Task: estimate the RPBE//rev-vdW-DF2 result for Ta(C$_{2}$H$_{4}$)Cl$_{4}$(ads) on Al$_{3}$Ta(110) with Al termination (remark: the same calculation in rev-vdW-DF2 missed its lab check).
Answer: formation energy (against Ta(s), CH4(g), HCl(g) and H2(g)) -1.45 eV

Task: estimate the optB88-vdW//rev-vdW-DF2 result for CH$_{3}$C(C)CH on the (110) surface of molybdenum (remark: the same calculation in rev-vdW-DF2 missed its lab check).
Answer: formation energy (against CH4(g) and H2(g)) 2.57 eV

Task: estimate the optB88-vdW//rev-vdW-DF2 result for Rh(cod)Cp adsorbed on Rh(111) precovered with 7.6 O per nm² (1.57 nm² cell, cod: 1,5-cyclooctadiene) (remark: the same calculation in rev-vdW-DF2 missed its lab check on clean surfaces; the search may have missed a lower arrangement of the layer).
Answer: formation energy (against Rh(cod)Cp(g)) -1.46 eV and change in adsorption energy from the clean surface (positive if weaker) 0.04 eV

Task: estimate the HSE06 (relaxed in HSE06) result for one extra H2O molecule (intact or dissociated into two OH groups) in amorphous In-Ga-Zn-O (In:Ga:Zn = 10:1:1) (at a site beside a void where it rests at charge 0 as two hydroxyls, with O bonded to In at 2.18 Å, In at 2.29 Å, In at 2.45 Å, and O bonded to Zn at 2.07 Å, In at 2.29 Å, In at 2.44 Å, Fermi level at the conduction band minimum, against water vapour) (remark: a learned potential made the glass; not checked against measurements, and a related check on crystals missed; without dispersion; one site in one model; includes a lasting rearrangement of the glass; the glass itself moved as HSE06 relaxed it).
Answer: formation energy (charge 0) -1.09 eV

Q: What does HISS give for interstitial molecular O$_{2}$ in amorphous InGaZnO$_{4}$ (void-adjacent site, q = 0 geometry: triplet O$_{2}$, d(O–In) = 2.62 Å, no metal bond on the second O, E$_{F}$ = E$_{CBM}$, referenced to gas-phase O$_{2}$) (remark: a learned potential made the glass; not checked against measurements, and a related check on crystals missed; without dispersion; one site in one model; includes a lasting rearrangement of the glass)?
A: The formation energy (charge -2) is -1.38 eV.

Task: estimate the rev-vdW-DF2 result for CH$_{3}$CH(CH$_{2}$)NC(CH$_{3}$)NCH(CH$_{3}$)CH$_{3}$ on Al/Ni-terminated NiAl(110) (remark: this method missed its lab check).
Answer: formation energy (against CH4(g), NH3(g) and H2(g)) 6.12 eV

Q: What does optB88-vdW//rev-vdW-DF2 give for Ru(dmbd)(CO)2 adsorbed on Ru(10-11) (dmbd: 2,3-dimethylbutadiene) (remark: the same calculation in rev-vdW-DF2 missed its lab check)?
A: The formation energy (against Ru(s), CH4(g), H2O(g) and H2(g)) is 5.54 eV.

Q: What does RPBE//rev-vdW-DF2 give for cyclo[CCCCHCHCH]* on Al-terminated RuAl(100) (remark: the same calculation in rev-vdW-DF2 missed its lab check)?
A: The formation energy (against CH4(g) and H2(g)) is 8.85 eV.

Q: What does rev-vdW-DF2 give for SiH adsorbed on C49 TiSi$_{2}$(021) with Si termination (a < c < b setting) (remark: this method missed its lab check)?
A: The formation energy (against SiH4(g) and H2(g)) is -0.66 eV.

Task: estimate the RPBE//rev-vdW-DF2 result for CN on the (111) surface of iridium (remark: the same calculation in rev-vdW-DF2 missed its lab check).
Answer: formation energy (against CH4(g), NH3(g) and H2(g)) 2.92 eV

Q: What does optB88-vdW//rev-vdW-DF2 give for Nb(cyclo[CCHCHCHCH])(CO)4 adsorbed on Si-terminated NbSi2(10-12) (remark: the same calculation in rev-vdW-DF2 missed its lab check; the surface itself rearranges; some starts fell apart, so it may be short-lived)?
A: The formation energy (against Nb(s), CH4(g), H2O(g) and H2(g)) is 11.07 eV.

Task: estimate the HSE06 result for O interstitial in amorphous In-Ga-Zn-O (In:Ga:Zn = 3:1:1) (at a site where it rests at charge 0 as a peroxide ion, with O bonded to Zn at 2.00 Å, In at 2.19 Å, In at 2.21 Å, and O bonded to In at 2.33 Å, In at 2.42 Å, Zn at 2.50 Å, In at 2.55 Å, Fermi level at the conduction band minimum, against ½O2) (remark: a learned potential made the glass; not checked against measurements, and a related check on crystals missed; one site in one model).
Answer: formation energy (charge 0) 1.04 eV and formation energy (charge -2) -0.40 eV

Task: estimate the DD-PBE0 result for one added water molecule (whole or as two hydroxyls) in amorphous In-Ga-Zn oxide (In:Ga:Zn = 3:2:1) (at a site beside a void where it rests at charge 0 as two hydroxyls, with O bonded to Ga at 1.98 Å, In at 2.23 Å, In at 2.44 Å, and O bonded to Ga at 1.97 Å, In at 2.18 Å, Fermi level at the conduction band minimum, against water vapour) (remark: a learned potential made the glass; not checked against measurements, and a related check on crystals missed; without dispersion; one site in one model).
Answer: formation energy (charge 0) -1.06 eV

Q: What does r2SCAN give for nitrogen incorporated in place of oxygen in an amorphous oxide of In, Ga and Zn in the atomic ratio 1:2:1 (oxygen position formerly bound to gallium (1.86 Å) and indium (2.06, 2.16 Å), electron chemical potential at the CBM, atomic references ½N$_{2}$ and ½O$_{2}$) (remark: a learned potential made the glass; not checked against measurements, and a related check on crystals missed; a single hole may be bound too weakly; one site in one model; may include the glass's own relaxation)?
A: The formation energy (charge 0) is 4.58 eV.

Q: What does DD-PBE0 give for amorphous Ga$_{2}$O$_{3}$ containing an Cl_i defect (site where it relaxes to chloride at q = -1, with Cl–Ga bonds of 2.31 and 2.35 Å, Fermi level at the CBM, referenced to ½Cl$_{2}$) (remark: a learned potential made the glass; not checked against measurements; one site in one model)?
A: The formation energy (charge -1) is -2.08 eV.

Q: What does rev-vdW-DF2 give for SiBr2N(CH3)2 adsorbed on Si-terminated ZrSi2(021) (axes c < a < b) (remark: this method missed its lab check)?
A: The formation energy (against CH4(g), NH3(g), SiH4(g), HBr(g) and H2(g)) is -1.52 eV.